DFT results

wurtzite zinc(II) oxide, complex of a substitutional S impurity at the O site and a vacant O site, spin state with total moment 1 μB for defect charge +1 and 0 μB for defect charge 0 by HSE06 + one-dimensional multiphonon theory (remark: one charge is never the lowest (negative U); other routes probably dominate; such values missed their lab check badly, and real capture can be far faster) → σp(T = 300 K) for direct multiphonon capture of a hole at a defect of charge 0 2.9e-17 cm², σp(T = 150 K) for direct multiphonon capture of a hole at a defect of charge 0 2.4e-17 cm², σp(T = 450 K) for direct multiphonon capture of a hole at a defect of charge 0 3.2e-17 cm², nonradiative hole capture coefficient at room temperature, direct multiphonon emission, for a centre initially in charge state 0 2.6e-10 cm³/s, apparent activation energy Eσ for hole capture at charge 0, from the cross-section near 300 K 0.01 eV
sphalerite zinc(II) selenide, substitutional Ge impurity at the Zn site, spin state with total moment 1 μB for defect charge +1 and 0 μB for defect charge 0 by HSE → total mass-weighted distortion ΔQ (+1/0) 2.92 amu^½ Å, maximum ionic displacement between the +1 and 0 charge states 0.14 Å
Ruddlesden-Popper Ca5Hf4O13, stress-free, space group Cmc21, the ideal Ruddlesden-Popper cell's axes a ≤ b, single domain at 0 K and fixed strain by LDA (remark: not checked against measurements) → c-axis relative permittivity between −1 and +1 MV/cm 24.7, field-induced polarization at 1 MV/cm along the c axis 2.10 μC cm⁻², energy storage density at 1 MV/cm along c 1.05 J/cm³
reaction Al(CH3)3* → Al(CH3)2* + CH3* on Al-terminated θ-CuAl2(001) precovered with 1.1 iPr-amd per nm², 1.83 nm² cell, iPr-amd: N,N'-diisopropylacetamidinate by harmonic transition-state theory on RPBE//rev-vdW-DF2 → log₁₀(k_−1/s⁻¹), reverse step, per site with θ = 1 for each reacting adsorbate, T = 300 °C 5.3, log₁₀ of the reaction probability per gas-surface collision at 300 °C, without blocking by the layer -11.4